| formula | case | theory | remark | acid dissociation constant (pKa) at 25 °C | ΔG°_rxn(25 °C) [kJ mol⁻¹] |
|---|---|---|---|---|---|
| deprotonation of [Cr(H$_3$SiO$_4$)(H$_2$O)$_5$]²⁺ in water to give [Cr(H$_3$SiO$_4$)(OH)(H$_2$O)$_4$]⁺ and H⁺ | ligand, in any protonation state: silicate | ωB97M-V/SMD//B3LYP-D4 with 12 explicit outer waters | this method missed its lab check; the method's mean absolute error on like measurements is 1.6 log units | 1.3 | 7.2 |